At the HSE12s level, HfFe5 (F-43m) shows a volume of 14 Å³/atom. At the optB88-vdW level, a (100) slab of AgIrGe2 (Pmn2_1) (slab thickness = 5.5 Å) (remark: doubtful: it includes the strain energy of another functional's geometry) shows a surface energy of 0.9 J/m2. According to r²SCAN, neutral V_O (site 1 of 3) in KH3Cu2P2O8F2 (C2/m) (36 atoms/cell) has a net spin moment of the cell of 2 μB and a largest spin moment on one atom of 0.736 μB. According to DFT-LDA, a (010) slab of PdCsTe (C2/m) (slab thickness = 6.9 Å) has an ionization energy of 3.5 eV. At the r²SCAN level, neutral V_F (6-fold site) in MoCs2F5 (P4/mmm) (32 atoms/cell) (remark: doubtful) shows a calculated widest gap near the Fermi level of 1.051 eV and a calculated gap between filled and empty levels of 0.931 eV. At the r²SCAN level, Sn3Zr5 (P6_3/mcm) shows a density of states within about 0.4 eV of the Fermi level of 0.582 states/eV per atom. According to HSE, a (010) slab of ordered Cs0.4Li0.6I (C2/m) (slab thickness = 7.0 Å) has a mean distance to the nearest neighbour of 2.917 Å, a distance between the film's outermost nuclei of 5.161 Å and a shortest distance between two atoms of 2.607 Å. At the BLYP+D3(BJ) level, a (010) slab of CN (Pnnm) (slab thickness = 13.2 Å) shows a calculated band gap of 0.0 eV. According to MACE-MPA-0 (machine-learned potential), a (010) slab of NiHf2Ge2 (C2/m) (slab thickness = 3.9 Å) has a surface energy of 1.8 J/m2. According to r²SCAN, the (100) surface of TaW2B4 (Immm) (7.7 Å film) has a density of states within about 0.2 eV of the Fermi level of 0.487 states/eV per atom. At the r²SCAN level, neutral V_Pt (site 2 of 6) in Ag2Pt3 (P1) (30 atoms/cell) shows a mean outward shift of the defect site's first shell of neighbours of -0.034 Å and a largest shift of a host atom of 0.137 Å. At the HSE level, Be substituting for Mg (4-fold site) in Mg3Nb6O11 (P-3m1) (1 in 9) shows a calculated widest gap near the Fermi level of 1.231 eV and a calculated gap between filled and empty levels of 1.231 eV.